Calculations on YGa2AlN4 (Pm) with PBEsol yield a mean electron mass of 0.19 electron masses.
Calculations on Sr2In2O5 (strontium indium oxide) (I-42m, No. 121) with r2SCAN+D4 yield a mean electron mass of 0.33 electron masses.
Calculations on Sn3Ge2SiN8 (R3m) with LDA yield a mean electron mass of 0.22 electron masses.
Calculations on LiAlSn2O6 (lithium aluminum tin oxide) (R3, No. 146) with r2SCAN yield a static permittivity of 11.
Calculations on SrPdF6 (Fm-3m) (+2% biaxial strain in the (001) plane) with PBEsol yield a static permittivity of 5.
Calculations on AgGa3 (P4/mmm) with LDA yield a volume of 17 Å³ per atom.
With Stillinger-Weber (force field), we obtain for Hg2ZnSTe2 (Cm, No. 8) (remark: without LO-TO splitting) a top optical phonon of 398 cm⁻¹.
Calculations on intermetallic TaPd (P4/mmm, No. 123) with SG4 yield a density of states within about 0.4 eV of the Fermi level of 0.691 states/eV per atom.
With HLE16, we obtain for HfRuI6 (hafnium ruthenium iodide) (P-31m, No. 162) (remark: doubtful) a mean electron mass of 2.09 electron masses.
With PBEsol, we obtain for intermetallic Mg3Rh2Au (Cmmm, No. 65) a bulk modulus of 119 GPa.
With r2SCAN, we obtain for YTiPt4Al2 (P-6m2) (on the lattice of YScPt4Al2) a resistivity from phonons at 300 K (in the basal plane) of 25.78 μΩ cm, a resistivity from phonons at 300 K (along c) of 80.09 μΩ cm, an electron-phonon coupling constant λ of 0.422 and an electrons' mean free path at 300 K of 5.032 nm.
With r2SCAN, we obtain for MgAg2SnSe4 (magnesium silver tin selenide) (P-42m, No. 111) (+1.5% uniaxial strain parallel to [001]) an energy relative to the unstrained cell of 0.518 meV/atom and a uniaxial stress, positive in tension of 0.414 GPa.